At the mBEEF level, TiRuCoCu [Pmmm] shows a total magnetic moment per atom of 0.40 μB/atom.
At the DFT (PBEsol) level, Cs4 Mg2 Si1 Sn1 [Amm2, #38] shows a V/N of 42.9 Å³/atom.